Calculated properties

LiMg2Ni in Fm-3m / r2SCAN / formation energy from the elements: -0.07 eV/atom
Mn3Fe2Co2 in Fmmm, +1.6% uniaxial strain along [001] / PET-OMat-S (machine-learned potential) / elastic strain energy: 1.847 meV atom⁻¹ / σ (uniaxial, tension positive): 3.351 GPa
MgSiCo2 in Fm-3m / PBEsol / electronic DOS in a window of about ±0.2 eV centered on the Fermi energy: 0.544 states/eV per atom / average Fermi velocity: 2.801 10⁵ m/s / G_H: 97.27 GPa / VRH-averaged elastic modulus E: 248.2 GPa / elastic constant C11: 289.1 GPa / elastic constant C12: 132.2 GPa
AuCdGe2Sr in I-4m2 / r2SCAN / electronic DOS in a window of about ±0.2 eV centered on the Fermi energy: 0.218 states/eV per atom